ML ZrSe2 on an As (01-12) electrode
functional: r2SCAN+rVV10
unrelaxed W_sep: 0.329 J/m2
interfacial spacing: 3.29 angstrom
WF of the contact: 4.60 eV
vacuum-level shift ΔE_vac upon sheet adsorption: 0.572 eV

ML phosphorene on a W (110) electrode
functional: r2SCAN+rVV10
remark: the sheet didn't stay whole
unrelaxed W_sep: 4.63 J/m2
interfacial spacing: 2.03 angstrom
WF of the contact: 4.96 eV
vacuum-level shift ΔE_vac upon sheet adsorption: -0.583 eV

ML WSi2N4 on a NiAl (110) electrode
functional: r2SCAN+rVV10
unrelaxed W_sep: 0.327 J/m2
interfacial spacing: 3.61 angstrom
WF of the contact: 4.90 eV
vacuum-level shift ΔE_vac upon sheet adsorption: -0.399 eV

ML MoSSe (Se side down) on a Mo (111) electrode
functional: r2SCAN+rVV10
unrelaxed W_sep: 1.59 J/m2
interfacial spacing: 2.05 angstrom
WF of the contact: 4.03 eV
vacuum-level shift ΔE_vac upon sheet adsorption: 1.02 eV

monolayer HfSe2 on NbN(100)
functional: r2SCAN+rVV10
unrelaxed W_sep: 1.35 J/m2
interfacial spacing: 2.72 angstrom
WF of the contact: 3.22 eV
vacuum-level shift ΔE_vac upon sheet adsorption: 1.53 eV

ML PbI2 on an Ag (111) electrode
functional: r2SCAN+rVV10
unrelaxed W_sep: 0.398 J/m2
interfacial spacing: 2.98 angstrom
WF of the contact: 4.37 eV
vacuum-level shift ΔE_vac upon sheet adsorption: -0.507 eV

ML Bi2Se3 on a TiC (100) electrode
functional: r2SCAN+rVV10
unrelaxed W_sep: 0.435 J/m2
interfacial spacing: 3.01 angstrom
WF of the contact: 4.57 eV
vacuum-level shift ΔE_vac upon sheet adsorption: 0.141 eV

monolayer MoTe2 on NiTe2
functional: r2SCAN+rVV10
unrelaxed W_sep: 0.306 J/m2
interfacial spacing: 3.64 angstrom
WF of the contact: 4.66 eV
vacuum-level shift ΔE_vac upon sheet adsorption: -0.231 eV